DFT results

Calculations on MnCoAlSi (F-43m) with DFT (r2SCAN) (remark: doubtful) yield a DOS within ~0.4 eV of E_F of 0.599 states/eV per atom.

Calculations on V2S3Se (P3m1) with PBE+D3(BJ) yield a DOS within ~0.4 eV of E_F of 0.489 states/eV per atom, a spin polarization near the Fermi level of -14.98 % and a largest single-site spin moment (m_max) of 0.731 μB.

Calculations on ordered Ta0.5Nb0.5W6 (Cmmm) with SCAN (remark: doubtful: the average over energy may be far from the value at the Fermi level itself, and can even change the other way) yield a DOS within ~0.4 eV of E_F of 0.420 states/eV per atom.

With DFT (r2SCAN), we obtain for a Cu dopant on a Ge site (CuGe) (site 5 of 5) in ordered NiGe0.625Si0.375 (Pm) (1-in-10 replacement) a DOS within ~0.4 eV of E_F of 0.299 states/eV per atom.

Calculations on a neutral Ta-on-V antisite in VTaC2 (I41/amd) (32-atom cell) with DFT-PBEsol yield a DOS within ~0.4 eV of E_F of 0.454 states/eV per atom.

Calculations on the neutral O vacancy (VO) (site 1 of 4) in Ba2LaCu2TlO7 (Pmm2) (supercell size: 26 atoms) with DFT-PBE yield a DOS within ~0.4 eV of E_F of 0.125 states/eV per atom.

Calculations on lanthanum nickel borocarbide (I4/mmm) with LAK yield a DOS within ~0.4 eV of E_F of 0.337 states/eV per atom.

With optB88-vdW, we obtain for AlB2-type tantalum diboride a DOS within ~0.4 eV of E_F of 0.314 states/eV per atom.